Q: What does r²SCAN give for tetragonal TiSn2 [I4/mcm]?
A: The ΔEf is -0.19 eV/atom.